First-principles data

compound  system  functional  remark  result
host Hf-O bond close to the interface of an amorphous HfO2 film on amorphous In2O3  2.0 Å into the amorphous HfO2 from interface 1, total charge 0, reaction: Hf-O + H2 → Hf-H + H-O  DFT-HSE06  one path at one site in one model; an end point may not be fully relaxed; the path dips below its end; the products have a lower arrangement; not checked against measurements  ΔEFS vs. neutral site + H2(g) 1.28 eV
Cu2O(100) with 5.6 bridging OH per nm² (a model of copper's native oxide)  reaction C6H11O* + H2 → C6H12O + H* at a full inhibitor layer of 3-hexyne (bound by hexyne + H* → C6H11*; 2.8 per nm²), 1.43 nm² cell  r2SCAN+rVV10  an unconfirmed saddle  dTS(H–O) of the bond formed in the reaction 1.54 Å; dTS(H–Cu) of the bond formed in the reaction 1.57 Å; interatomic H–H distance at the TS for a bond that breaks 0.88 Å; shorter of the two scissile oxygen–copper bond distances at the transition state 1.85 Å; oxygen–copper distance in the transition state for the longer of the two such bonds broken in the reaction 2.80 Å; lower bound on ν_imag of the transition state 29 1/cm
amorphous indium zinc oxide with an atomic In:Zn ratio of 1:2  In atom (neighbours O at 2.04, 2.05, 2.15 and 2.15 Å; nearest metal In at 2.86 Å; 4.06 Å from the defect) at an O vacancy (charge +1; the missing O was bonded to 2 In and 2 Zn; nearest metals Zn at 2.1 Å, Zn at 2.2 Å, In at 2.3 Å, In at 2.6 Å and Zn at 3.3 Å)  LAK on r2SCAN geometries  a learned potential made the glass; it may ionize in a larger cell; this form is never the stable one in HSE06  atomic s spin population ρs in the PAW sphere 0.042 electrons; p contribution to the atom's net spin in its projector augmented-wave (PAW) sphere 0.035 electrons; d-projected spin population within the atomic PAW sphere 0.011 electrons
I/RuAl(110) with 4.0 I atoms nm⁻² adsorbed on the originally clean surface  reaction HI(g) → I(surface) + 1/2 H2(g), 1.00 nm² cell  rev-vdW-DF2//r2SCAN+rVV10  r2SCAN+rVV10 missed its lab check; r2SCAN+rVV10's magnetism here may be an artefact  coverage-averaged reaction energy, 0 → this coverage -2.15 eV